When the (11-20) surface of CaTaN2 in R-3m (9.4 Å film) is calculated with HSE06, the DOS within ~0.2 eV of EF is 0.147 states/eV per atom. When the (110) surface of ZrTiPd2 in P4/mmm (8.7 Å film) is calculated with r²SCAN, the DOS within ~0.2 eV of EF is 1.001 states/eV per atom. When Al4CuAg2Ir(11-20) surface in P3m1, no. 156 (10.5 Å thick layer) is calculated with LDA (remark: doubtful: the cells may differ in a second way, such as a distortion that only some of them made, so their differences needn't come from the stated change), the DOS within ~0.2 eV of EF is 0.349 states/eV per atom. We ran HSE06 on Au3BaSi(11-20) surface in R3m, no. 160 (13.5 Å thick layer) (remark: doubtful: the cells may differ in a second way, such as a distortion that only some of them made, so their differences needn't come from the stated change) and found that its DOS within ~0.2 eV of EF is 0.364 states/eV per atom. When Al5CuY3 in P-62m, no. 189 is calculated with OFR2, the DOS within ~0.2 eV of EF is 0.416 states/eV per atom. We ran HSE06 on TiHfSi(10-10) surface in P-62m, no. 189 (12.0 Å thick layer) and found that its DOS within ~0.2 eV of EF is 0.567 states/eV per atom. We ran MGGAC on RuTa2Sc in Immm, no. 71 and found that its DOS within ~0.2 eV of EF is 0.733 states/eV per atom and its ⟨vF⟩ is 3.762 10⁵ m/s. We ran r²SCAN on Ge3C in Imm2, no. 44 and found that its DOS within ~0.2 eV of EF is 0.186 states/eV per atom. We ran HSE06 on TcAg2Br6 in R-3, no. 148 (remark: doubtful: the cells may be in different spin or electronic states, so their differences needn't come from the stated change) and found that its DOS within ~0.2 eV of EF is 0.623 states/eV per atom. We ran HSE06 on Al5Rh4Ir(1 1 0) surface in P4/mmm, no. 123 (8.4 Å thick layer) and found that its DOS within ~0.2 eV of EF is 0.274 states/eV per atom. We ran LDA on GaNiTa in I4mm, no. 107 and found that its DOS within ~0.2 eV of EF is 0.528 states/eV per atom and its ⟨vF⟩ is 4.659 10⁵ m/s. When Ni4CoSc5(1 1 0) surface in P4/mmm, no. 123 (4.4 Å thick layer) is calculated with HISS, the DOS within ~0.2 eV of EF is 0.470 states/eV per atom, the spin polarisation in the vicinity of the Fermi level is -18.04 % and the largest local spin magnetic moment μ_spin is 1.642 μ_B.